Calculated properties

According to HSE, TaIr2Cu [I4/mmm] (-0.8% biaxial strain in the (001) plane) has a D(E) averaged from about 0.2 eV below to about 0.2 eV above EF of 0.322 states/eV per atom, a mean carrier speed at the Fermi energy of 7.876 10⁵ m/s, a strain energy Es of 1.409 meV per atom and a mean in-plane normal stress in the tension-positive convention of -1.913 GPa.

At the HSE level, Nb2Cu [P4/nmm] shows a D(E) averaged from about 0.2 eV below to about 0.2 eV above EF of 0.569 states/eV per atom.

At the GGA-PBEsol level, AgHg2Ga [R3m] shows a D(E) averaged from about 0.2 eV below to about 0.2 eV above EF of 0.291 states/eV per atom, a mean carrier speed at the Fermi energy of 9.184 10⁵ m/s, a shear modulus (VRH average) of 12.59 GPa, a VRH Young's modulus of 35.58 GPa, a C11 of 76.10 GPa and a C12 of 59.81 GPa.

At the HSE level, NbW4Mo [C2/m] shows a D(E) averaged from about 0.2 eV below to about 0.2 eV above EF of 0.300 states/eV per atom, a shear modulus (VRH average) of 144.7 GPa, a VRH Young's modulus of 373.9 GPa, a νH of 0.292, a polycrystalline longitudinal sound velocity of 5.552 km/s and an aggregate shear-wave velocity VS of 3.008 km/s.

At the DFT-LDA level, Cu3Te2 [R32] shows a D(E) averaged from about 0.2 eV below to about 0.2 eV above EF of 0.590 states/eV per atom.

At the MS-B86bl level, Zr2CrAu [Fm-3m] (on the lattice of Zr2MoAu) shows a D(E) averaged from about 0.2 eV below to about 0.2 eV above EF of 0.934 states/eV per atom, a mean carrier speed at the Fermi energy of 3.408 10⁵ m/s, a spin polarization around the Fermi energy of -14.37 % and a maximum local spin moment of 3.170 Bohr magnetons.

According to DFT-LDA, Ti2Zn [P63/mmc] has a D(E) averaged from about 0.2 eV below to about 0.2 eV above EF of 1.651 states/eV per atom.

According to HISS+SOC, Ga3AlN3As [P3m1] (+2.4% shear strain between [1-100] and [11-20]) has a D(E) averaged from about 0.2 eV below to about 0.2 eV above EF of 0.047 states/eV per atom, a strain energy Es of 2.037 meV per atom and a shear stress τ of 2.147 GPa.

According to GGA-PBEsol, Lu2AsBi [R-3m] (+1.2% biaxial strain in the (0001) plane) has a D(E) averaged from about 0.2 eV below to about 0.2 eV above EF of 0.181 states/eV per atom, a mean carrier speed at the Fermi energy of 7.096 10⁵ m/s, a strain energy Es of 2.393 meV per atom and a mean in-plane normal stress in the tension-positive convention of 1.297 GPa.

According to r²SCAN, SrCd2SnSi [I4mm] (remark: doubtful) has a D(E) averaged from about 0.2 eV below to about 0.2 eV above EF of 0.251 states/eV per atom.

According to GGA-PBEsol, NbWSbP [Imm2] has a D(E) averaged from about 0.2 eV below to about 0.2 eV above EF of 0.425 states/eV per atom, a mean carrier speed at the Fermi energy of 4.675 10⁵ m/s, a shear modulus (VRH average) of 76.48 GPa, a VRH Young's modulus of 201.1 GPa, a ħω_p (directional average) of 3.978 eV and a directionally averaged resistivity–mean free path product of 16.35 10⁻¹⁶ Ω m².

According to MS2, CaZn2In [P4/mmm] has a D(E) averaged from about 0.2 eV below to about 0.2 eV above EF of 0.486 states/eV per atom.

At the r²SCAN level, Fe2PtPd [P4/mmm] (+1.6% biaxial strain in the (001) plane) shows a D(E) averaged from about 0.2 eV below to about 0.2 eV above EF of 0.649 states/eV per atom, a mean carrier speed at the Fermi energy of 4.404 10⁵ m/s, a spin polarization around the Fermi energy of -65.09 %, a maximum local spin moment of 3.312 Bohr magnetons, a strain energy Es of 6.289 meV per atom and a mean in-plane normal stress in the tension-positive convention of 4.338 GPa.

According to HSEsol+SOC, CaCd2Ag2 [I4/mmm] (on the lattice of CaAu2Ag2) has a D(E) averaged from about 0.2 eV below to about 0.2 eV above EF of 0.394 states/eV per atom.

At the r²SCAN level, VSi2 (vanadium disilicide) [P6222] (on the lattice of HfSi2) shows a D(E) averaged from about 0.2 eV below to about 0.2 eV above EF of 0.618 states/eV per atom.

According to r²SCAN+SOC, GaAl4N2As3 [R3m] (+1.5% biaxial strain in the (0001) plane) has a D(E) averaged from about 0.2 eV below to about 0.2 eV above EF of 0.030 states/eV per atom, a strain energy Es of 4.715 meV per atom and a mean in-plane normal stress in the tension-positive convention of 2.826 GPa.

According to SOGGA11, Rh2Ni4In2BC [I4/mmm] has a D(E) averaged from about 0.2 eV below to about 0.2 eV above EF of 0.722 states/eV per atom.

According to DFT-LDA, Zr2TaVN4 [P3m1] (remark: doubtful: the average over energy may be far from the value at the Fermi level itself, and can even change the other way) has a D(E) averaged from about 0.2 eV below to about 0.2 eV above EF of 0.436 states/eV per atom.

At the HSE level, Sr4ZnAl [P4/mmm] (remark: doubtful) shows a D(E) averaged from about 0.2 eV below to about 0.2 eV above EF of 0.637 states/eV per atom.

According to GGA-PBEsol, Ti2SiC [R3m] has a D(E) averaged from about 0.2 eV below to about 0.2 eV above EF of 0.443 states/eV per atom, a mean carrier speed at the Fermi energy of 4.477 10⁵ m/s, a shear modulus (VRH average) of 128.9 GPa, a VRH Young's modulus of 310.2 GPa, a C11 of 330.1 GPa and a C12 of 78.44 GPa.

At the HSE level, MgTiRuIr [F-43m] (-1% biaxial strain in the (111) plane) shows a D(E) averaged from about 0.2 eV below to about 0.2 eV above EF of 0.482 states/eV per atom, a mean carrier speed at the Fermi energy of 6.138 10⁵ m/s, a strain energy Es of 3.178 meV per atom and a mean in-plane normal stress in the tension-positive convention of -3.536 GPa.

At the rVV10 level, ScTi3N4 [Cmmm] shows a D(E) averaged from about 0.2 eV below to about 0.2 eV above EF of 0.413 states/eV per atom.

At the AM05 level, TiPdSi [P63mc] shows a D(E) averaged from about 0.2 eV below to about 0.2 eV above EF of 0.408 states/eV per atom.

According to r²SCAN, SrAg2Zn [R-3m] has a D(E) averaged from about 0.2 eV below to about 0.2 eV above EF of 0.407 states/eV per atom, a mean carrier speed at the Fermi energy of 8.435 10⁵ m/s, a ħω_p (directional average) of 6.089 eV, an ab-plane unscreened plasma frequency of 6.964 eV, an intraband plasma frequency ωp (E ∥ c) of 3.775 eV and a directionally averaged resistivity–mean free path product of 12.77 10⁻¹⁶ Ω m².